Calculated properties

With HSE06+D3(BJ), we obtain for 6H-ZnSe (+1.5% uniaxial strain along [1-100]) a calculated bandgap energy of 2.48 eV. In the lab, unstrained ZnSe (F-43m) shows a band gap of 2.7 eV (bulk). Calculations on lead titanium niobium oxide (Pb₂TiNbO₆) [#123] (-4.5% uniaxial strain along [110], other dimensions held) with DFT (PBEsol) (remark: doubtful) yield an E(ε) − E(0) of 25.26 meV/atom.